At the DFT-r2SCAN level, an unsupported 0.73-nm-thick nanosheet with (100) faces, made of cubic PtAl [P213, cubic] (film of 6 atomic layers, two mixed Al/Pt surfaces cut 0.92 Å above the underlying Al/Pt layer, top surface covered with an ordered nitrogen adlayer of 4.2 atoms nm⁻²) (remark: the adsorbed layer is unstable against desorbing as molecules) shows a vertical distance of nitrogen above the slab's uppermost atom of 0.73 angstrom, a closest contact distance from adsorbed nitrogen to any aluminum atom of 1.80 angstrom and a closest contact distance from adsorbed nitrogen to any platinum atom of 2.05 angstrom.

According to DFT-r2SCAN, a free-standing 0.69 nm thick (100) film of NbAs [I41md] (4 atomic layers, with 2.4 N atoms/nm² adsorbed in an ordered layer on the top face) (remark: magnetic here, unlike the bulk, perhaps spuriously) has a vertical distance of nitrogen above the slab's uppermost atom of 0.60 angstrom and a closest contact distance from adsorbed nitrogen to any niobium atom of 2.02 angstrom.